Simulation summary

Compound, Symmetry, System, Theory, Remark, Result
rutile SnO2, "P42/mnm, tetragonal", "Sb-Zn pair (Sb_Sn–Zn_Sn), charge +1, spin 1, about C1 symmetry, nucleus: Sn with 6 O at 2.02 to 2.17 Å, 4.92 Å from the atom with the most spin", DFT-HSE06, -, net spin on the atom (in its Voronoi cell) -0.007 electrons; net s spin on the atom (in its PAW sphere) -0.004 electrons; net p spin on the atom (in its PAW sphere) -0.007 electrons; net d spin on the atom (in its PAW sphere) -0.002 electrons; net f spin on the atom (in its PAW sphere) 0.001 electrons
fluorite CaF2, -, "substitutional Bi impurity at the Ca site (Bi_Ca), chemical potentials referenced to the elemental phases", rev-vdW-DF2 with HSE06 band edges, not checked against measurements, formation energy with Fermi level in mid gap 5.50 eV; most stable charge with Fermi level in mid gap 1 e
amorphous-phase CaMgSi2O6, -, "reaction Si-O + NH3 → Si-NH2 + H-O of one molecule with one Si-O bond, at a representative 1.68 Å Si–O bond, with the attacked Si coordinated by 4 O, and the leaving O by 2 Si and 1 Ca at 89° and 124° to that bond", r2SCAN on r2SCAN+rVV10 geometries, the same calculation in r2SCAN+rVV10 missed its lab check on reaction energies; a learned potential made the glass; other bonds change too; the search is unsure in glasses with a metal; includes a lasting rearrangement of the glass, "reaction energy (from the free gas and the empty glass, negative if favourable) 1.40 eV"
m-HfO2, -, "Zr-vacancy pair (Zr_Hf–Vac_O), charge -2, on the O site with 4 Hf at 2.14 to 2.25 Å, atom: O with 2 Hf at 1.99 to 2.08 Å and 1 Zr at 2.14 Å, 2.1 Å from the defect", HSE06 ΔSCF on r2SCAN geometries, such values missed their lab check; the ground state's spin is unsure, core-level O 1s binding-energy shift (relative to the same site in the perfect crystal) -0.88 eV; core-level O 1s binding-energy shift (relative to the mean over O's sites in the perfect crystal) -1.14 eV
"GaN(10-10) fully covered with Ga-NH2 and N-H groups (one NH2 per top Ga, one H per top N)", -, "surface Ga atom (bonded to 3 N, and to C of the adsorbate; 1.7 Å below the adsorbate-free surface's top heavy atom) beside reacted CO (turned into CH2NO (with NH2 from the slab, on Ga)), areal coverage of 1.01 per square nanometer", PBEsol ΔSCF on r2SCAN+rVV10 geometries, "its lab check passed, but had no case like this; its calibration, in a metal, may not carry over; other products may be lower", "core-level Ga 2p3/2 binding energy (from the vacuum level of the adsorbate-free surface, calibrated to one measured line) 1120.91 eV"
single Ru atom adsorbed on the Au(111) surface at a biaxial tensile strain of 1.5%, -, -, r2SCAN+rVV10, this method missed its lab check on metal adatoms, adsorption energy from the free atom (negative if bound) -3.397 eV
polar orthorhombic Hf0.5Zr0.5O2 (space group Pca2_1) with 12.5% of the cations replaced by Ta and 6.25% of the anions replaced by N, -, "zero pressure, one Hf14Zr14Ta4O60N4 SQS", DFT-PBEsol, not checked against measurements, Hill bulk modulus 220 GPa; Hill shear modulus 110 GPa
amorphous SiO2 with 4.1 OH per nm², -, "band of the O-H stretch of hydrogen-bonded OH bonded to Si (the higher in wavenumber of 2 such; one mode per cell) at the reacting site before the step O-H* + SiMe3(OEt) → O-SiMe2(OEt)* + CH4, 1.5 nm² cell", r2SCAN+rVV10, "such values missed their lab check in r2SCAN+rVV10; one small patch, and a learned potential made the glass; rough for a hydrogen-bonded group", anharmonic wavenumber (Morse estimate) 3388 cm-1
[CH3][N]1[SiH]2[N]([CH3])[C]12[CH3] adsorbed on Ni/Si-terminated NiSi(010) (axes b < a < c), -, -, RPBE//rev-vdW-DF2, "the same calculation in rev-vdW-DF2 missed its lab check on binding energies; a pose with a barely broken bond is lower; some starts fell apart, so it may be short-lived", harmonic free energy of adsorption at 10 Pa (200 °C) 0.17 eV; harmonic free energy of adsorption at 10 Pa (300 °C) 0.52 eV; harmonic free energy of adsorption at 10 Pa (400 °C) 0.87 eV
an O vacancy holding one H in amorphous In-Ga-Sn-Zn oxide (In:Ga:Sn:Zn = 2:1:1:2), -, mean over sites, DD-PBE0, a learned potential made the glass; not checked against measurements; in r2SCAN it would probably ionise first at some sites, "lowest single-hop barrier (charge +1, from H on metal to a hydroxyl) 1.33 eV"
"C replacing O, with added H, close to the interface of the a-SiO2/a-InGaZnO4 heterostructure, model no. 2", -, "a-InGaZnO4 side of interface 1, d = 3.7 Å", HISS, one site in one model; shallow levels aren't counted; the passivant doesn't stay bonded at the defect; includes a wider rearrangement of the stack; its depth differs with its charge, stable charge with the Fermi level at the VBM of amorphous InGaZnO4 7 e; stable charge with the Fermi level at the CBM of amorphous InGaZnO4 -1 e
pristine Ru(0001), -, "ordered monolayer of the phosphonic acid C7H9O3P (R-PO(OH)2 → RPO3H* + ½ H2, R = benzyl)", optB88-vdW on rev-vdW-DF2 geometries, "not checked against measurements; a small difference, which magnifies errors", "reaction energy per added molecule (on going from 3.17 to 3.97 per nm², negative if favourable) -2.9 eV; reaction energy per added molecule (on going from 3.97 to 4.54 per nm², negative if favourable) -1.0 eV"